compound, space group, system, functional, calculated bandgap energy [eV]
B2CTe, I-42d, -, sX-LDA, 0.61
InGa6Sb5As2, R3m, -, MN12-SX, 0.00
rocksalt BaTe, -, -, hybrid DFT (HSE06), 2.35
Nb2Se, P4/nmm, -, optB88-vdW, 0.00
Ag4In3GaO8, P-3m1, -, hybrid DFT (HSE06), 1.68
AlSe, Fm-3m, -, HSE06+D3(BJ), 0.00
Fe5Ru, Cmmm, -, v2-sregTM, 0.00
HfIr2Ga, I4/mmm, -0.8% (001) biaxial strain, r²SCAN+D3(BJ), 0.00
P2Se5, Fdd2, -, hybrid DFT (HSE06), 2.17
PdNi2Ga, P4/mmm, -1.6% (110) biaxial strain, HSEsol, 0.00
InGa2Al3As4Sb2, Cm, "+3% strain along [100], no Poisson relaxation", hybrid DFT (HSE06), 0.65
NbMo5, Cmmm, -, HSE03, 0.00